Calculated properties

Task: estimate the r2SCAN result for AgCu2O4 [P21, monoclinic].
Answer: density 6.45 g/cm³, energy above competing phases 46 meV/atom, cohesive energy 3.62 eV/atom and states at Fermi level 0.10 per eV per atom

Task: estimate the r2SCAN result for Ni2Ga2Ge [P-3m1, trigonal].
Answer: density 7.99 g/cm³, energy above competing phases 51 meV/atom, cohesive energy 4.08 eV/atom and states at Fermi level 0.27 per eV per atom

Task: estimate the r2SCAN result for RbCuTe [P63/mmc, hexagonal].
Answer: density 4.95 g/cm³, energy above competing phases 13 meV/atom and cohesive energy 3.00 eV/atom

Q: What does r2SCAN give for NaZrTi4NbSi10As2 [Pmm2]?
A: The density is 4.46 g/cm³, the energy above competing phases is 31 meV/atom, the cohesive energy is 5.04 eV/atom and the states at Fermi level is 0.26 per eV per atom.

Q: What does PBEsol give for Ta3W5Mo4 [C2/m, monoclinic]?
A: The density is 15.98 g/cm³, the energy above competing phases is 8 meV/atom and the states at Fermi level is 0.40 per eV per atom.

Task: estimate the r2SCAN result for SrCaAlTaO6 [I-4, tetragonal].
Answer: density 6.26 g/cm³, energy above competing phases 17 meV/atom and cohesive energy 6.58 eV/atom

Q: What does r2SCAN give for K6Li4Ba5Mg5H30 [I-4, tetragonal]?
A: The density is 2.57 g/cm³, the energy above competing phases is 55 meV/atom and the cohesive energy is 2.43 eV/atom.

Q: What does r2SCAN give for Ta6Ni11CuHg2 [P4mm, tetragonal]?
A: The density is 13.19 g/cm³, the cohesive energy is 5.40 eV/atom and the states at Fermi level is 0.405 per eV per atom.

Task: estimate the r2SCAN result for TlCu2Se2 [I4/mmm, tetragonal].
Answer: density 7.64 g/cm³, energy above competing phases -41 meV/atom, cohesive energy 3.30 eV/atom and states at Fermi level 0.44 per eV per atom

Task: estimate the r2SCAN result for PdSi2 [Pa-3].
Answer: density 5.31 g/cm³, energy above competing phases 379 meV/atom, cohesive energy 4.44 eV/atom and states at Fermi level 0.44 per eV per atom

Task: estimate the r2SCAN+rVV10 result for K2HfGeO5 [Cmcm, orthorhombic].
Answer: density 5.27 g/cm³ and cohesive energy 5.63 eV/atom

Q: What does r2SCAN give for NaAg2Te2 [P-3m1, trigonal]?
A: The density is 5.97 g/cm³, the energy above competing phases is 47 meV/atom and the states at Fermi level is 0.67 per eV per atom.